First-principles data

Calculations on Zr2TiSnTe8 (P2/m) with r2SCAN+D3(BJ) yield a density of states within about 0.4 eV of the Fermi level of 0.389 states/eV per atom.
Calculations on Pd at the Pt position (site 2 of 3) in tetragonal Pt5Zn (P4/mmm, No. 123) (1 in 20) with HISS yield a density of states within about 0.4 eV of the Fermi level of 0.694 states/eV per atom.